* adsorbate-free TiN(100), ordered monolayer of the alcohol C4H10O (R-OH → RO* + ½ H2, R = butyl), packing density 4.48 molecules/nm², 2 per supercell: r²SCAN+rVV10 on rev-vdW-DF2 geometries (remark: this kind of calculation missed its lab check; such changes were mostly too negative) coating-induced work function change 0.47 eV